[r2SCAN] orthorhombic Ga3 Ir5 in Cmmm, #65: average Bader volume per Ir atom = 16.7 Å³, average Bader volume per Ga atom = 9.8 Å³
[r2SCAN] Zr3NiIr2Ga2Al in Amm2: position of the reflectivity dip = 560 nm, reflectivity at the dip wavelength = 51 %
[r2SCAN] tetragonal Ag1 Mg6 Sc1 in P4/mmm, #123 (remark: metallic, and in good metals electrons carry most of the heat): B/G ratio = 1.68, longitudinal sound velocity = 5.42 km/s, shear-wave speed cs = 3.13 km/s, vm = 3.47 km/s, TD = 373 K, κL,min = 0.85 W/(m·K)
[r2SCAN] half-Heusler TiIrAs: modulus of rigidity = 69.8 GPa, Young modulus = 186 GPa, Poisson's coefficient ν = 0.33, crystal density = 10.2 g/cm³, inverse volume compressibility = 185 GPa, Ranganathan–Ostoja-Starzewski anisotropy index = 0.29
[r2SCAN] tetragonal Al4 Ir5 Zr1 in P4/mmm, #123: principal EFG component Vzz at the Zr site = -6.70 ×10²¹ V/m², quadrupole asymmetry parameter for zirconium = 0.00, magnitude of CQ(Zr) = 28.5 MHz, maximum zirconium nuclear quadrupole resonance (NQR) frequency = 8.55 MHz
[r2SCAN] SrMg4 in I4/m: DOS(EF) = 0.42 per eV per atom
[r2SCAN] La2CuAu3 in Pmm2: number of 5d electrons per gold atom in filled states = 9.6, occupied Au 5d band center relative to the Fermi level = -4.87 eV
[r2SCAN] rhombohedral B2 Eu3 Pt7 in R-3m, #166: bulk modulus K = 153 GPa